DFT results

formula	symmetry	method	result
rhombohedral BN9	R3, No. 146	r2SCAN meta-GGA	high-frequency dielectric constant 2.35
monoclinic KI2O5F	Pc, No. 7	r2SCAN meta-GGA	high-frequency dielectric constant 3.23
tetragonal RbBF4 (rubidium tetrafluoroborate)	I41/amd, No. 141	r2SCAN meta-GGA	high-frequency dielectric constant 1.86; min ω_opt(Γ) 3 cm^-1; maximum zone-center phonon frequency with LO-TO splitting 1153 cm^-1
orthorhombic BaTaNbO6	Pmc21, No. 26	r2SCAN meta-GGA	high-frequency dielectric constant 4.69; min ω_opt(Γ) 52 cm^-1; maximum zone-center phonon frequency with LO-TO splitting 846 cm^-1; average frequency of the IR-active modes 119 cm^-1
NdVO4	I41/amd	r2SCAN meta-GGA	high-frequency dielectric constant 3.91; lowest optical phonon frequency 85 cm^-1; maximum zone-center phonon frequency with LO-TO splitting 955 cm^-1; greatest of the three principal refractive indices 2.11; largest principal Born effective charge of V 4.78 e
rhombohedral SrBi2O4	R-3m, No. 166	r2SCAN meta-GGA	high-frequency dielectric constant 4.52
TlLuF6	R-3	r2SCAN meta-GGA	high-frequency dielectric constant 2.32; min ω_opt(Γ) 93 cm^-1; maximum zone-center phonon frequency with LO-TO splitting 567 cm^-1
hexagonal ScCl3 (scandium chloride)	P63/mcm, No. 193	r2SCAN meta-GGA	high-frequency dielectric constant 2.89; lowest optical phonon frequency 46 cm^-1; maximum zone-center phonon frequency with LO-TO splitting 409 cm^-1; greatest of the three principal refractive indices 1.86; largest principal Born effective charge of Sc 4.93 e
two-layer pseudowollastonite (CaSiO3)	C2/c	HSE06 hybrid DFT	high-frequency dielectric constant 2.61; min ω_opt(Γ) 70 cm^-1; maximum zone-center phonon frequency with LO-TO splitting 1178 cm^-1
monoclinic FePTe	P21/c, No. 14	r2SCAN meta-GGA	high-frequency dielectric constant 20.40; lowest optical phonon frequency 114 cm^-1; maximum zone-center phonon frequency with LO-TO splitting 464 cm^-1; average Born effective charge of Fe -5.58 e; greatest of the three principal refractive indices 4.62
LiSbS2	C2/c	r2SCAN meta-GGA	high-frequency dielectric constant 9.33; min ω_opt(Γ) 56 cm^-1; maximum zone-center phonon frequency with LO-TO splitting 336 cm^-1; average frequency of the IR-active modes 65 cm^-1
monoclinic GaBr2O4(ClO2)	P21, No. 4	r2SCAN meta-GGA	high-frequency dielectric constant 3.14; min ω_opt(Γ) 30 cm^-1; maximum zone-center phonon frequency with LO-TO splitting 873 cm^-1
LN-type zinc metatitanate	-	r2SCAN meta-GGA	high-frequency dielectric constant 5.52; min ω_opt(Γ) 127 cm^-1; maximum zone-center phonon frequency with LO-TO splitting 790 cm^-1; average frequency of the IR-active modes 206 cm^-1
cubic Hg2Nb2O7	Fd-3m, No. 227	r2SCAN meta-GGA	high-frequency dielectric constant 6.91; min ω_opt(Γ) -109 cm^-1; maximum zone-center phonon frequency with LO-TO splitting 872 cm^-1
tetragonal LiAgF4	I4/mcm, No. 140	r2SCAN meta-GGA	high-frequency dielectric constant 3.12; lowest optical phonon frequency -28 cm^-1; maximum zone-center phonon frequency with LO-TO splitting 609 cm^-1
monoclinic PdSiSe3	C2/m, No. 12	r2SCAN meta-GGA	high-frequency dielectric constant 8.02
NaZr2N3	P-3m1	r2SCAN meta-GGA	high-frequency dielectric constant 7.31; min ω_opt(Γ) 94 cm^-1; maximum zone-center phonon frequency with LO-TO splitting 682 cm^-1; average frequency of the IR-active modes 259 cm^-1
Zr(SCN)2S	P1	r2SCAN meta-GGA	high-frequency dielectric constant 5.48
orthorhombic Li2BeF4 (FLiBe)	Ama2, No. 40	r2SCAN meta-GGA	high-frequency dielectric constant 1.65
fergusonite lanthanum niobate	C2/c, No. 15	r2SCAN meta-GGA	high-frequency dielectric constant 4.41; min ω_opt(Γ) 92 cm^-1; maximum zone-center phonon frequency with LO-TO splitting 827 cm^-1
trigonal Sc2UO6	P-31m, No. 162	r2SCAN meta-GGA	high-frequency dielectric constant 5.32; lowest optical phonon frequency 129 cm^-1; maximum zone-center phonon frequency with LO-TO splitting 745 cm^-1; greatest of the three principal refractive indices 2.31; largest principal Born effective charge of Sc 4.69 e
trigonal Ba3Hg2O5	P-3m1, No. 164	r2SCAN meta-GGA	high-frequency dielectric constant 3.63
gamma-Ag10Te4Br3	-	r2SCAN meta-GGA	high-frequency dielectric constant 9.57; lowest optical phonon frequency 4 cm^-1; maximum zone-center phonon frequency with LO-TO splitting 178 cm^-1; vibrational frequency of silver moving in phase with its own copies 85 cm^-1
TlAgCdSe2	I-4m2	r2SCAN meta-GGA	high-frequency dielectric constant 9.44